Simulation summary

1. amorphous-phase InGaZnO4, O atom (neighbours Ga at 2.05 Å (which has 6 O), Zn at 2.05 Å (5 O), Ga at 2.09 Å (4 O), In at 2.15 Å (5 O); 2.85 Å from the defect) at an O vacancy (charge 0; the missing O was bonded to 2 Ga and 1 Zn; nearest metals Ga at 1.6 Å, Zn at 1.6 Å, Ga at 1.7 Å, Zn at 3.1 Å and In at 3.3 Å): r2SCAN ΔSCF (remark: not checked against measurements; a learned potential made the glass) oxygen 1s core-level binding energy minus its mean value in the film without defects -0.21 eV
2. gaseous InMe(Me-amd), name: (N,N'-dimethylacetamidinato)(methyl)indium: ωB97M-V//ωB97X-D3(BJ) E(cation//cation) − E(cation//neutral) -1.16 eV, anion energy change on optimisation from the neutral molecule's geometry -0.49 eV
3. β-phase Si3N4(0001) covered by 6.0 OH and 6.0 NH per nm², HfCl4 adsorbed, 1.50 nm² surface unit cell: transition-state theory on ωB97M-V//r2SCAN+rVV10 (remark: not checked against measurements; includes a surface proton's move; the slab has a lower form) activation energy of non-dissociative desorption at 250 °C (Arrhenius) 1.54 eV, log10[k_des,mol (s⁻¹)] at 150 °C -1.1, log10[k_des,mol (s⁻¹)] at 250 °C 2.4, log10[k_des,mol (s⁻¹)] at 350 °C 4.8, log10[k_des,mol (s⁻¹)] at 450 °C 6.5
4. otherwise Cl-passivated Si(001)-2×1 surface with rebonded SB steps, reaction CH3* + H* → CH4(g) (recombinative desorption) at two neighbouring rebonded atoms at a step's foot (Si-CH3 and Ge-H), surface cell area 4.73 nm²: r2SCAN+rVV10 transition-state interatomic distance of the C–H bond made in the reaction 1.36 angstrom, TS bond length of the Si–C bond that is cleaved 2.10 angstrom, TS bond length of the Ge–H bond that is cleaved 1.97 angstrom, minimum possible magnitude of the imaginary frequency at the saddle point 1176 cm-1
5. 4H-SiC (No. 186), F-vacancy pair (F_C–V_Si), on a hexagonal C lattice site and a quasi-cubic Si lattice site, total spin moment 1 μB in the 0 charge state and 0 μB in the -1 charge state: r²SCAN (remark: this method missed its lab check) (0/1-) defect level above the top of the valence band 1.70 eV, (0/1-) defect level below the bottom of the conduction band 0.91 eV
6. loss of a C atom from CHC* to the Ru(10-11) surface, leaving CH* + C*: harmonic transition-state theory on rev-vdW-DF2 (remark: this method missed its lab check on barriers) log10(k1/s⁻¹), forward step, T = 200 °C 7.7, log10(k1/s⁻¹), forward step, T = 300 °C 8.6, log10(k1/s⁻¹), forward step, T = 400 °C 9.2, log10 of the backward rate constant in site⁻¹ s⁻¹ at 300 °C and unit coverages -0.8
7. pair of neutral Mg and Re atoms in vacuum, head-on impact, CM-frame energies, lowest electronic state obtained: scalar-relativistic Hartree-Fock (remark: not checked against measurements) turning-point distance for a collision energy of 300 eV 0.772 angstrom, turning-point distance for a collision energy of 1000 eV 0.544 angstrom, turning-point distance for a collision energy of 3000 eV 0.3756 angstrom
8. aqueous complexation reaction [Au(H2O)4]3+ + C2H3N3 = [Au(C2H3N3)(H2O)3]3+ + H2O, ligand, in any protonation state: 1,2,4-triazole: PBE0-D3(BJ)/SMD//B3LYP-D4 with 12 explicit outer waters (remark: the same calculation in ωB97M-V/SMD missed its lab check; the method's mean absolute error on like measurements is 2.2 log units) log K for binding at 25 °C 8.8
9. gaseous Fe(C2H4)(CO)3, name: tricarbonyl(ethylene)iron: PBE0-D3(BJ)//ωB97X-D3(BJ) (remark: a ground state's spin is unsure) singlet energy relative to the triplet (without ZPE) 0.21 eV
10. hydroxylated (101) face of α-cristobalite (SiO2) bearing 4.9 Q³ silanols per nm², etch step (*O)2ZrF2 + HF(g) + H2O(g) → (*O)ZrF3···*OH + H2O(g) (HF adding across the Zr-O back bond, with H2O as the proton's relay; once the site has reacted with 1 HF; Zr in place of the reacting Si atom; the site also has a dative bond to *OH), 1.63 nm² supercell: rev-vdW-DF2//r2SCAN+rVV10 (remark: not checked against measurements; the product is barely a minimum) ΔE_rxn from isolated reactants to adsorbed products (before desorption) -1.48 eV, E_des of the gaseous product 0.82 eV
11. gas-phase reaction InMe(OH)2 → In(OH)2 + Me: ωB97M-V//PBE0-D3(BJ) (remark: not checked against measurements) BDE at 298 K 264.7 kJ mol⁻¹, reaction free energy at 298 K and 1 bar 222 kJ mol⁻¹, reaction free energy at 500 K and 1 bar 192 kJ mol⁻¹, reaction free energy at 700 K and 1 bar 162 kJ mol⁻¹
12. Cu(cyclo[CH2CH2CHCHCH2CHCHCH])(hfac) adsorbed on Cu(111), hfac: hexafluoroacetylacetonate: RPBE//rev-vdW-DF2 (remark: the same calculation in rev-vdW-DF2 missed its lab check; some starts fell apart, so it may be short-lived) formation energy w.r.t. Cu(s) + CH4(g) + H2O(g) + HF(g) + H2(g) 22.95 eV